Calculations on an isolated neutral Al–Cu atom pair (lowest-energy state found, with respect to the isolated atoms) with scalar-relativistic Hartree-Fock (remark: not checked against measurements) yield an interaction potential at an internuclear distance of 0.2 Å of 7200.6 eV, an interaction potential at an internuclear distance of 0.25 Å of 4577.7 eV, an interaction potential at an internuclear distance of 0.3 Å of 2986.9 eV, an interaction potential at an internuclear distance of 0.35 Å of 2022.1 eV, an interaction potential at an internuclear distance of 0.4 Å of 1413.1 eV and an interaction potential at an internuclear distance of 0.45 Å of 1012.7 eV.
With scalar-relativistic r2SCAN, we obtain for an isolated neutral He–Sn atom pair (lowest-energy state found, with respect to the isolated atoms) (remark: not checked against measurements) an interaction potential at an internuclear distance of 2.4 Å of 0.084 eV and an interaction potential at an internuclear distance of 2.6 Å of 0.036 eV.
With scalar-relativistic CCSD(T), we obtain for an isolated pair of neutral Ne and Na atoms (lowest electronic state found, relative to the separate atoms) (remark: not checked against measurements) an interaction potential at an internuclear distance of 1.4 Å of 5.019 eV, an interaction potential at an internuclear distance of 1.5 Å of 3.141 eV, an interaction potential at an internuclear distance of 1.6 Å of 1.993 eV, an interaction potential at an internuclear distance of 1.8 Å of 0.858 eV, an interaction potential at an internuclear distance of 2 Å of 0.423 eV and an interaction potential at an internuclear distance of 2.2 Å of 0.246 eV.
With scalar-relativistic PBE0, we obtain for an isolated neutral C–N atom pair (lowest-energy state found, with respect to the isolated atoms) (remark: not checked against measurements) an interaction potential at an internuclear distance of 0.25 Å of 660.5 eV, an interaction potential at an internuclear distance of 0.3 Å of 444.1 eV, an interaction potential at an internuclear distance of 0.35 Å of 314.6 eV, an interaction potential at an internuclear distance of 0.4 Å of 232.4 eV, an interaction potential at an internuclear distance of 0.45 Å of 175.0 eV and an interaction potential at an internuclear distance of 0.5 Å of 129.9 eV.
Calculations on an isolated neutral Fe–Cs atom pair (lowest-energy state found, with respect to the isolated atoms) with scalar-relativistic MP2 (remark: not checked against measurements) yield an interaction potential at an internuclear distance of 0.9 Å of 252.9 eV, an interaction potential at an internuclear distance of 1 Å of 155.0 eV, an interaction potential at an internuclear distance of 1.1 Å of 97.76 eV, an interaction potential at an internuclear distance of 1.2 Å of 63.27 eV, an interaction potential at an internuclear distance of 1.3 Å of 39.73 eV and an interaction potential at an internuclear distance of 2 Å of 2.104 eV.
With scalar-relativistic PBE0, we obtain for an isolated pair of neutral H and Nb atoms (lowest electronic state found, relative to the separate atoms) (remark: not checked against measurements) an interaction potential at an internuclear distance of 0.25 Å of 542.4 eV, an interaction potential at an internuclear distance of 0.3 Å of 375.7 eV, an interaction potential at an internuclear distance of 0.35 Å of 271.7 eV, an interaction potential at an internuclear distance of 0.4 Å of 200.4 eV, an interaction potential at an internuclear distance of 0.45 Å of 149.0 eV and an interaction potential at an internuclear distance of 0.5 Å of 111.5 eV.
Calculations on an isolated neutral Ni–Sn atom pair (lowest-energy state found, with respect to the isolated atoms) with scalar-relativistic ωB97M-V (remark: not checked against measurements) yield an interaction potential at an internuclear distance of 0.7 Å of 644.9 eV, an interaction potential at an internuclear distance of 0.8 Å of 395.0 eV, an interaction potential at an internuclear distance of 0.9 Å of 248.9 eV, an interaction potential at an internuclear distance of 1 Å of 157.9 eV, an interaction potential at an internuclear distance of 1.1 Å of 98.80 eV and an interaction potential at an internuclear distance of 1.2 Å of 61.69 eV.
With scalar-relativistic PBE0, we obtain for an isolated pair of neutral Mo and Ba atoms (lowest electronic state found, relative to the separate atoms) (remark: not checked against measurements) an interaction potential at an internuclear distance of 1.4 Å of 49.96 eV, an interaction potential at an internuclear distance of 1.5 Å of 32.00 eV, an interaction potential at an internuclear distance of 1.6 Å of 20.13 eV, an interaction potential at an internuclear distance of 1.8 Å of 7.286 eV, an interaction potential at an internuclear distance of 2 Å of 2.213 eV and an interaction potential at an internuclear distance of 2.2 Å of 0.696 eV.
With scalar-relativistic r2SCAN, we obtain for an isolated pair of neutral Mn and W atoms (lowest electronic state found, relative to the separate atoms) (remark: not checked against measurements; lacks spin-orbit coupling, which matters here) an interaction potential at an internuclear distance of 1 Å of 121.9 eV, an interaction potential at an internuclear distance of 1.1 Å of 70.15 eV, an interaction potential at an internuclear distance of 1.2 Å of 39.61 eV, an interaction potential at an internuclear distance of 1.3 Å of 21.43 eV, an interaction potential at an internuclear distance of 1.4 Å of 10.86 eV and an interaction potential at an internuclear distance of 1.5 Å of 4.966 eV.
With scalar-relativistic PBE0, we obtain for an isolated neutral He–Cl atom pair (lowest-energy state found, with respect to the isolated atoms) (remark: not checked against measurements) an interaction potential at an internuclear distance of 0.05 Å of 7008.6 eV, an interaction potential at an internuclear distance of 0.07 Å of 4487.8 eV, an interaction potential at an internuclear distance of 0.1 Å of 2682.6 eV, an interaction potential at an internuclear distance of 0.125 Å of 1892.6 eV, an interaction potential at an internuclear distance of 0.15 Å of 1402.7 eV and an interaction potential at an internuclear distance of 0.2 Å of 858.1 eV.
With scalar-relativistic r2SCAN, we obtain for an isolated pair of neutral Mg and Hf atoms (lowest electronic state found, relative to the separate atoms) (remark: not checked against measurements) an interaction potential at an internuclear distance of 0.6 Å of 681.3 eV, an interaction potential at an internuclear distance of 0.7 Å of 393.6 eV and an interaction potential at an internuclear distance of 0.8 Å of 243.4 eV.
Calculations on an isolated neutral Na–I atom pair (lowest-energy state found, with respect to the isolated atoms) with scalar-relativistic CCSD(T) (remark: not checked against measurements) yield an interaction potential at an internuclear distance of 2 Å of -0.266 eV and an interaction potential at an internuclear distance of 2.2 Å of -2.064 eV.
Calculations on an isolated pair of neutral Li and Y atoms (lowest electronic state found, relative to the separate atoms) with scalar-relativistic PBE0 (remark: not checked against measurements) yield an interaction potential at an internuclear distance of 0.1 Å of 8117.0 eV, an interaction potential at an internuclear distance of 0.125 Å of 5620.2 eV, an interaction potential at an internuclear distance of 0.15 Å of 4067.2 eV, an interaction potential at an internuclear distance of 0.2 Å of 2352.3 eV, an interaction potential at an internuclear distance of 0.25 Å of 1512.7 eV and an interaction potential at an internuclear distance of 0.3 Å of 1047.5 eV.
Calculations on an isolated neutral Ti–Bi atom pair (lowest-energy state found, with respect to the isolated atoms) with scalar-relativistic PBE0 (remark: not checked against measurements; lacks spin-orbit coupling, which matters here) yield an interaction potential at an internuclear distance of 1.1 Å of 134.3 eV, an interaction potential at an internuclear distance of 1.2 Å of 91.01 eV, an interaction potential at an internuclear distance of 1.3 Å of 61.01 eV, an interaction potential at an internuclear distance of 1.4 Å of 40.92 eV, an interaction potential at an internuclear distance of 1.5 Å of 27.56 eV and an interaction potential at an internuclear distance of 1.6 Å of 18.18 eV.
With scalar-relativistic LDA, we obtain for an isolated neutral As–Xe atom pair (lowest-energy state found, with respect to the isolated atoms) (remark: not checked against measurements) an interaction potential at an internuclear distance of 3.5 Å of -0.070 eV and an interaction potential at an internuclear distance of 3.75 Å of -0.075 eV.
With scalar-relativistic LDA, we obtain for an isolated pair of neutral H and He atoms (lowest electronic state found, relative to the separate atoms) (remark: not checked against measurements) an interaction potential at an internuclear distance of 2 Å of 0.036 eV and an interaction potential at an internuclear distance of 2.2 Å of 0.006 eV.
Calculations on an isolated pair of neutral In and Pb atoms (lowest electronic state found, relative to the separate atoms) with scalar-relativistic r2SCAN (remark: not checked against measurements; lacks spin-orbit coupling, which matters here) yield an interaction potential at an internuclear distance of 1.2 Å of 145.6 eV, an interaction potential at an internuclear distance of 1.3 Å of 94.23 eV, an interaction potential at an internuclear distance of 1.4 Å of 61.09 eV, an interaction potential at an internuclear distance of 1.5 Å of 39.69 eV, an interaction potential at an internuclear distance of 1.6 Å of 25.74 eV and an interaction potential at an internuclear distance of 1.8 Å of 10.47 eV.
With scalar-relativistic Hartree-Fock, we obtain for an isolated pair of neutral He and Mn atoms (lowest electronic state found, relative to the separate atoms) (remark: not checked against measurements) an interaction potential at an internuclear distance of 2 Å of 0.911 eV, an interaction potential at an internuclear distance of 2.2 Å of 0.623 eV, an interaction potential at an internuclear distance of 2.4 Å of 0.424 eV, an interaction potential at an internuclear distance of 2.6 Å of 0.285 eV, an interaction potential at an internuclear distance of 2.8 Å of 0.190 eV and an interaction potential at an internuclear distance of 3 Å of 0.125 eV.
With scalar-relativistic r2SCAN, we obtain for an isolated neutral B–Ga atom pair (lowest-energy state found, with respect to the isolated atoms) (remark: not checked against measurements) an interaction potential at an internuclear distance of 0.1 Å of 10847.7 eV, an interaction potential at an internuclear distance of 0.125 Å of 7527.9 eV, an interaction potential at an internuclear distance of 0.15 Å of 5448.6 eV, an interaction potential at an internuclear distance of 0.2 Å of 3090.8 eV, an interaction potential at an internuclear distance of 0.25 Å of 1906.8 eV and an interaction potential at an internuclear distance of 0.3 Å of 1263.2 eV.
With scalar-relativistic PBE0, we obtain for an isolated neutral C–Hf atom pair (lowest-energy state found, with respect to the isolated atoms) (remark: not checked against measurements; lacks spin-orbit coupling, which matters here) an interaction potential at an internuclear distance of 0.8 Å of 119.8 eV, an interaction potential at an internuclear distance of 0.9 Å of 68.82 eV, an interaction potential at an internuclear distance of 1 Å of 39.19 eV, an interaction potential at an internuclear distance of 1.1 Å of 21.44 eV, an interaction potential at an internuclear distance of 1.2 Å of 10.80 eV and an interaction potential at an internuclear distance of 1.3 Å of 4.312 eV.
With scalar-relativistic Hartree-Fock, we obtain for an isolated pair of neutral Nb and Lu atoms (lowest electronic state found, relative to the separate atoms) (remark: not checked against measurements) an interaction potential at an internuclear distance of 0.8 Å of 582.9 eV, an interaction potential at an internuclear distance of 0.9 Å of 354.1 eV, an interaction potential at an internuclear distance of 1 Å of 217.3 eV, an interaction potential at an internuclear distance of 1.1 Å of 136.5 eV, an interaction potential at an internuclear distance of 1.2 Å of 87.86 eV and an interaction potential at an internuclear distance of 1.3 Å of 57.69 eV.
Calculations on an isolated neutral He–Cs atom pair (lowest-energy state found, with respect to the isolated atoms) with scalar-relativistic MP2 (remark: not checked against measurements) yield an interaction potential at an internuclear distance of 0.9 Å of 48.01 eV, an interaction potential at an internuclear distance of 1 Å of 33.52 eV, an interaction potential at an internuclear distance of 1.1 Å of 24.10 eV, an interaction potential at an internuclear distance of 1.2 Å of 17.64 eV, an interaction potential at an internuclear distance of 1.3 Å of 13.02 eV and an interaction potential at an internuclear distance of 1.4 Å of 9.601 eV.
Calculations on an isolated neutral Co–Hf atom pair (lowest-energy state found, with respect to the isolated atoms) with scalar-relativistic ωB97M-V (remark: not checked against measurements; lacks spin-orbit coupling, which matters here) yield an interaction potential at an internuclear distance of 1 Å of 123.2 eV, an interaction potential at an internuclear distance of 1.1 Å of 71.85 eV, an interaction potential at an internuclear distance of 1.2 Å of 41.35 eV, an interaction potential at an internuclear distance of 1.3 Å of 22.97 eV, an interaction potential at an internuclear distance of 1.4 Å of 12.12 eV and an interaction potential at an internuclear distance of 1.5 Å of 5.870 eV.
Calculations on an isolated neutral P–Sb atom pair (lowest-energy state found, with respect to the isolated atoms) with scalar-relativistic ωB97M-V (remark: not checked against measurements) yield an interaction potential at an internuclear distance of 2.2 Å of -3.442 eV.